Compound, Symmetry, Case, Theory, Remark, Result
rhombohedral Sb2Te3, R-3m, interstitial Pd, r2SCAN+rVV10, -, Bader charge of the Pd atom (defect charge 0) -0.13 e
ordered Mg0.75Cd0.25Te, No. 215, "point defect Pd_i, ordered alloy", r2SCAN+rVV10, -, Bader charge of the Pd atom (defect charge +1) -0.37 e; Bader charge of the Pd atom (defect charge 0) -0.59 e
ordered Hf0.5Zr0.5O2, No. 4, "point defect Pd_Hf, ordered alloy", r²SCAN, this charge state isn't settled, Bader charge of the Pd atom (defect charge +2) 1.47 e; Bader charge of the Pd atom (defect charge -2) 0.94 e
ordered inverse spinel dizinc stannate, No. 91, "point defect Pd_Zn, substitutional site 4a, coordination number 6 with O ligands, mean bond length at the site 2.13 Å", r²SCAN, -, Bader charge of the Pd atom (defect charge +2) 1.47 e; Bader charge of the Pd atom (defect charge +1) 1.23 e; Bader charge of the Pd atom (defect charge 0) 0.88 e